Within PBEsol+DMFT, the (110) surface of IrRhIn<sub>2</sub> in Fm-3m (d<sub>slab</sub> = 9.1 Å) is found to have a largest lasting moment of a d shell in the paramagnet of 0.103 μB, a largest instantaneous moment of a d shell of 1.165 μB and a mass enhancement of the quasiparticles of 1.075.
Within PBEsol+DMFT, the (001) surface of CrAl<sub>4</sub> in I4/m (d<sub>slab</sub> = 10.3 Å) is found to have a largest lasting moment of a d shell in the paramagnet of 3.519 μB and a largest instantaneous moment of a d shell of 3.756 μB.
Within PBEsol+DMFT, Nb<sub>2</sub>Sn in I4/mmm is found to have a largest lasting moment of a d shell in the paramagnet of 0.078 μB, a largest instantaneous moment of a d shell of 1.745 μB and a mass enhancement of the quasiparticles of 1.114.
Within PBEsol+DMFT, Mn3FeZn2Al2 in Fmmm is found to have a largest lasting moment of a d shell in the paramagnet of 2.877 μB and a largest instantaneous moment of a d shell of 3.177 μB.
Within PBEsol+DMFT, Cr<sub>2</sub>CoB<sub>2</sub> in P4/mbm is found to have a largest lasting moment of a d shell in the paramagnet of 0.544 μB, a largest instantaneous moment of a d shell of 1.951 μB and a mass enhancement of the quasiparticles of 1.729.
Within PBEsol+DMFT, the (100) surface of ScMnPt<sub>2</sub> in I4/mmm (d<sub>slab</sub> = 4.1 Å) is found to have a largest lasting moment of a d shell in the paramagnet of 4.095 μB and a largest instantaneous moment of a d shell of 4.163 μB.
Neutral H at an interstitial site in RuAgBi<sub>2</sub>O<sub>6</sub> in R3 (cell size N<sub>atoms</sub> = 30) was studied in PBEsol+DMFT, where its largest lasting moment of a d shell in the paramagnet equals 2.360 μB and its largest instantaneous moment of a d shell equals 2.668 μB.
Mo<sub>2</sub>Sn<sub>3</sub>Te<sub>10</sub> in C2/m was studied in PBEsol+DMFT, where its largest lasting moment of a d shell in the paramagnet equals 0.422 μB, its largest instantaneous moment of a d shell equals 1.876 μB and its mass enhancement of the quasiparticles equals 1.201.
A neutral Pt antisite on the Co site in CoPt<sub>4</sub> in I4/mmm (cell size N<sub>atoms</sub> = 25) was studied in PBEsol+DMFT, where its largest lasting moment of a d shell in the paramagnet equals 1.584 μB and its largest instantaneous moment of a d shell equals 1.929 μB.
MnFe2Co4Pd2 in P3m1 was studied in PBEsol+DMFT, where its largest lasting moment of a d shell in the paramagnet equals 2.149 μB and its largest instantaneous moment of a d shell equals 2.697 μB.
Within PBEsol+DMFT, Ag substituting for Mn (next to 4 Al and 4 Mn) in Mn2CoAl in F-43m (12.5% Ag) is found to have a largest lasting moment of a d shell in the paramagnet of 3.345 μB and a largest instantaneous moment of a d shell of 3.550 μB.
Within PBEsol+DMFT, Heusler MnCo<sub>2</sub>Ge is found to have a largest lasting moment of a d shell in the paramagnet of 3.371 μB and a largest instantaneous moment of a d shell of 3.556 μB.
Within PBEsol+DMFT, the (010) surface of Pb2FeBiO6 in C2/m (8.5 Å film) (remark: not the ground state) is found to have a largest lasting moment of a d shell in the paramagnet of 4.645 μB and a largest instantaneous moment of a d shell of 4.682 μB.
Within PBEsol+DMFT, the (11-20) surface of VWAl in P3m1 (d<sub>slab</sub> = 4.3 Å) is found to have a largest lasting moment of a d shell in the paramagnet of 0.338 μB, a largest instantaneous moment of a d shell of 1.932 μB and a mass enhancement of the quasiparticles of 1.206.
Within PBEsol+DMFT, monoclinic double perovskite strontium cobalt tungstate is found to have a largest lasting moment of a d shell in the paramagnet of 2.836 μB and a largest instantaneous moment of a d shell of 2.873 μB.
Within PBEsol+DMFT, Cr on the W site in TaWMoP<sub>3</sub> in R3 (site fraction 1/4) is found to have a largest lasting moment of a d shell in the paramagnet of 0.559 μB and a largest instantaneous moment of a d shell of 2.048 μB.